## Fe2CdSrO6 in R32
DFT (r2SCAN) results
bulk modulus: 176 GPa

## TcSrO3 in Cmc21
hybrid DFT (HSE06) results
volume: 12.6 Å³/atom

## Ag2MgSiTe4 in I-4
r2SCAN+rVV10 results
bulk modulus: 46 GPa

## Mn2SiO6 in Pbcn
r2SCAN+U results
remark: with a gain too small to trust
period of the spin spiral: 14 Å
angle from collinear of the spiral's nearest spins that turn: 48 °
twist of the spin spiral: 259 ° per nm

## Mg2SrSb2 in P-3m1
hybrid DFT (HSE06) results
calculated band gap: 1.51 eV

## CdAg2GeTe4 in P-421m
r2SCAN+rVV10 results
magnetic moment: 0.00 μB/atom

## Si3O4N2H2 in Cc
r2SCAN+rVV10 results
density: 2.34 g/cm³
cohesive energy: 5.67 eV/atom

## AsTeF in P21
r2SCAN+rVV10 results
formation energy: -1.00 eV/atom

## In4Pt in R-3m
DFT (r2SCAN) results
density: 8.88 g/cm³
cohesive energy: 3.39 eV/atom
states at Fermi level: 0.31 per eV per atom

## ordered CuTe0.2S0.8 in P1
DFT (r2SCAN) results
formation energy: -0.24 eV/atom

## MoMgBaO5 in P-1
DFT (r2SCAN) results
density: 4.51 g/cm³
energy above competing phases: 62 meV/atom
cohesive energy: 5.70 eV/atom

## Ga2Nb3 in P4/mbm
DFT (r2SCAN) results
shear modulus: 107 GPa
Young's modulus: 268 GPa

## Sn4InKS10 in C2/m, orbitals: In K S Sn
r2SCAN+rVV10 results
share of In s at the top of a free layer's filled states: 0.00 %
share of In p at the top of a free layer's filled states: 0.00 %
share of K s at the top of a free layer's filled states: 0.00 %
share of S s at the top of a free layer's filled states: 0.00 %
share of S p at the top of a free layer's filled states: 98 %
share of Sn s at the top of a free layer's filled states: 0.00 %

## lanthanum monoxide (LaO) in Fm-3m
PET-MAD, harmonic, on a structure that the potential relaxed and DFT didn't results
lowest optical phonon at Γ (negative if imaginary) by a learned potential: 311 cm⁻¹
highest phonon at Γ without the LO shift by a learned potential: 311 cm⁻¹
lowest phonon among the waves that double the cell (negative if imaginary) by a learned potential: 110 cm⁻¹
most imaginary phonon (negative, or 0 if there is none) by a learned potential: 0 cm⁻¹
top of the phonon spectrum by a learned potential: 325 cm⁻¹
mean phonon frequency by a learned potential: 206 cm⁻¹

## MgScZrN3 in P3m1, (01-11) surface
DFT (r2SCAN) results
surface energy: 2.02 J/m2

## InAg2Ge in Cmcm
DFT (r2SCAN) results
formation energy: 0.00 eV/atom

## CaIn2O2 in P-3m1, no spin
DFT (r2SCAN) results
density: 5.54 g/cm³
cohesive energy: 4.30 eV/atom
states at Fermi level: 0.215 per eV per atom

## zirconium monophosphide (ZrP) in Fm-3m
DFT (r2SCAN) results
magnetic moment: 0.00 μB/atom

## Sc2Fe2CoRu in C2/m
DFT (r2SCAN) results
bulk modulus: 140 GPa

## In3As4Br9 in R3m, start: HSE06
G₀W₀@HSE06 results
least direct gap by G0W0 from HSE06: 2.56 eV
excess of the least direct gap over the band gap by G0W0 from HSE06: 0.00 eV

## BaCo2O3 in I41/amd
hybrid DFT (HSE06) results
mean altermagnetic splitting in HSE06: 0.045 eV

## InPd2F7 in P21/c
DFT (r2SCAN) results
density: 5.92 g/cm³
energy above competing phases: 51 meV/atom
cohesive energy: 3.59 eV/atom

## Zn3Be3Se4S2 in Cm
DFT (r2SCAN) results
formation energy: -0.95 eV/atom

## Ti2Fe3Li5O10 in P1
r2SCAN+U results
magnetic moment: 0.00 μB/atom